compound	symmetry	theory	nearest neighbours (U–O) [Å]	nearest neighbours (K–O) [Å]
K3O12U4	R-3m, no. 166	r2SCAN+U	2.08	2.95